Computed values

DFT-r2SCAN run on MnFeIr₂ in I-4m2 (remark: without LO-TO splitting) finished: maximum zone-center phonon frequency (no LO-TO splitting) = 281 cm^-1
DFT (LDA) run on Nowotny–Juza LiZnP finished: calculated direct gap E_g,dir = 1.729 eV